Simulation summary

We ran HISS on a Si dangling bond (backed by two Si and one Ge, a centre of the Pb family) with added H near the interface of SiO2 on Si0.5Ge0.5(001) strained to Si (0.9 Å into the Si0.5Ge0.5 from interface 1) (remark: one site in one model; shallow levels aren't counted; a lower structure may be missing) and found that its stable charge across the gap of Si0.5Ge0.5 is 0.00 e.